Computed values

Al₂Ni₄MnSi (R-3m, No. 166), (01-15) face | r2SCAN | electron work function 4.37 eV
RbLuF4 (P21/m) | r2SCAN | enthalpy of formation -3.94 eV per atom
BeGeN₂ (P4₁2₁2, No. 92) | phonons at Γ and the response to a field (r2SCAN) | low-frequency dielectric constant used as input to AMSET 9.1 | effective phonon energy for polar optical scattering 99 meV
MgGeN2 (I-42d), temperature: 300, mass of: Ge, mass: 28.1 | Boltzmann equation in r2SCAN+rVV10, with Ge's mass set to 28.1 | coherence fraction κ_C/(κ_P + κ_C) at 300 K from r2SCAN BTE calculations with one element's mass modified 0.48 % | Γ_4ph/Γ_total of heat-carrying phonons at 300 K (r2SCAN, BTE, mass of one element changed) 2.2 % | phonon MFP at 50% κ_L accumulation at 300 K from the r2SCAN BTE with the atomic mass of one element modified 141.5 nm | BTE-calculated LTC along the a axis at 300 K using r2SCAN with one element assigned a different mass 86.45 W/m·K | phonon thermal conductivity along the b axis at T = 300 K from r²SCAN Boltzmann transport calculations with the mass of one atomic species modified 86.45 W/m·K | κ_ph ∥ c (300 K, phonon BTE, DFT-r2SCAN, modified mass for one element) 89.25 W/m·K